First-principles data

| formula | symmetry | functional | result |
|---|---|---|---|
| La$_4$RuSn$_2$ | C2/m | r²SCAN | E$_{form}$ -0.7 eV per atom |
| Ca3La3YS8 | R-3m | r2SCAN+rVV10 | ħω_p 3.10 eV; √⟨v_F²⟩ 5.80 ×10⁵ m/s; ρ·λ 29.8 ×10⁻¹⁶ Ω m²; minimum plasma frequency 3.07 eV; max. plasma freq. 3.12 eV; ρλ product along the best axis 29.3 ×10⁻¹⁶ Ω m² |
| Ba$_3$Pt$_7$Ag$_2$ | R-3m | r²SCAN | computed electronic band gap 0.0 eV |
| C$_{16}$H$_{13}$ClOS | Cc | r2SCAN+rVV10 | bulk modulus divided by modulus of rigidity 2.66; v$_l$ 3.52 km s⁻¹; shear sound velocity 1.76 km s⁻¹; average speed of sound 1.98 km s⁻¹; Debye temperature θ$_D$ 272 K; minimum lattice thermal conductivity 0.83 W/m-K |